Simulation summary

r2SCAN meta-GGA gives HfNb15 [Pm-3m, no. 221] a plasma frequency of 7.24 eV, an RMS Fermi velocity of 5.02 ×10⁵ m/s and a resistivity–mean free path product (ρλ) of 5.07 ×10⁻¹⁶ Ω m². r2SCAN meta-GGA gives O12PuTb6 [R-3, no. 148] an E_form of -3.7 eV/atom.